1. Mg5Rh6Si (Cmmm): SOGGA density of states N(E) averaged over approximately EF ± 0.4 eV 0.520 states/eV per atom
2. Ir2Si (Pnma): MS-B86bl density of states N(E) averaged over approximately EF ± 0.4 eV 0.469 states/eV per atom
3. tetragonal Ni2Si2Zr (I4/mmm, tetragonal), Cd dopant on a Zr site, site fraction 1/5: AM05 density of states N(E) averaged over approximately EF ± 0.4 eV 0.547 states/eV per atom
4. Mo6AgSe8 (R-3), neutral Se vacancy (next to 4 Mo), 30-atom cell: vdW-DF density of states N(E) averaged over approximately EF ± 0.4 eV 0.542 states/eV per atom
5. hexagonal C2GePTi4 (P-6m2, hexagonal), neutral native C interstitial, cell size N_atoms = 32: GGA-PBEsol density of states N(E) averaged over approximately EF ± 0.4 eV 0.344 states/eV per atom
6. Y8C2Bi3Sb (Amm2): r²SCAN density of states N(E) averaged over approximately EF ± 0.4 eV 0.680 states/eV per atom, mixing enthalpy with respect to I4/mmm Y4CSb2 and I4/mmm Y4CBi2 1.041 meV/atom
7. hexagonal Nb3S4 (P6_3/m, hexagonal), Ni dopant on a Nb site, site fraction 1/12: HSE density of states N(E) averaged over approximately EF ± 0.4 eV 0.289 states/eV per atom
8. Ti4SiC2Sb (P-6m2): GGA-PBEsol density of states N(E) averaged over approximately EF ± 0.4 eV 0.506 states/eV per atom
9. tetragonal ordered W0.5Mo0.5Si (P4mm, tetragonal): r2SCAN+rVV10 density of states N(E) averaged over approximately EF ± 0.4 eV 0.303 states/eV per atom
10. cubic ordered Hf0.5Ti0.5Cr2 (F-43m, cubic), neutral Hf on the Ti site, cell size N_atoms = 24: SCAN density of states N(E) averaged over approximately EF ± 0.4 eV 0.674 states/eV per atom
11. tetragonal MoNTa (P4/nmm, tetragonal): DFT-LDA density of states N(E) averaged over approximately EF ± 0.4 eV 0.281 states/eV per atom
12. trigonal Bi2RuZr6 (P31m, trigonal), Ta dopant on a Zr site (13-fold site), site fraction 1/18: HSE (remark: doubtful: the cell isn't fully relaxed) density of states N(E) averaged over approximately EF ± 0.4 eV 0.620 states/eV per atom